Crystal, Symmetry, System, Method, Result
tetragonal SrGe2, #141, nonmagnetic calculation, r²SCAN, shear modulus 24.9 GPa; Young's modulus 63.7 GPa
monoclinic SrPt2As2, #14, (10-2) facet, r2SCAN+rVV10, surface energy 0.91 J/m2
monoclinic Cu2ZnSiTeSe3, #8, -, HSE06, "highest vibration at Γ, without the longitudinal shift, in HSE06 408 cm⁻¹; strength of the strongest infrared line in HSE06 325 km/mol per formula unit; strength per volume of all the infrared lines in HSE06 7.77 km/mol per Å³; share of the strongest infrared line in the strength of all, in HSE06 23 %"
rhombohedral Ni5O8, #166, temperature: 300, r2SCAN+U, share of the heat-carrying phonons' scattering that is by four-phonon collisions at 300 K by the Boltzmann equation in r2SCAN+U 2.9 %; free path beyond which half of the heat is carried at 300 K by the Boltzmann equation in r2SCAN+U 79.6 nm
monoclinic Sr2CaSi2N2, #11, (31-1) facet, r²SCAN, surface energy 0.84 J/m2
BiGa2Te4, P4/nnc, -, r2SCAN+rVV10, shear modulus 17 GPa; Young's modulus 41 GPa
orthorhombic Sc2Pd5Ag, #55, -, r²SCAN, ratio of the second-greatest to the greatest of the three principal plasma energies 1; share of sunlight that a flat surface absorbs 45 %; transmittance of daylight through a film 10 nm thick 10 %; plasmonic quality −ε1/ε2 at 633 nm 0.00; reflectance at 633 nm 56 %; contrast of the reflectance between polarisations at 633 nm 2 points
FeSi-type MnSi, -, -, "r2SCAN, quasi-harmonic to first order", mean linear thermal expansion at 300 K by r2SCAN 9.4 10⁻⁶/K; mean linear thermal expansion from 300 to 1000 K by r2SCAN 10.4 10⁻⁶/K; mean Grüneisen parameter at 300 K by r2SCAN 1.61; thermal pressure coefficient at 300 K by r2SCAN 4.89 MPa/K